Computed values

the gas-phase reaction [Zr(vinyl)4]2 → 2 Zr(vinyl)4 by ωB97M(2)//PBE0-D3(BJ) (remark: not checked against measurements) -> dissociation enthalpy at 298 K 90.4 kJ/mol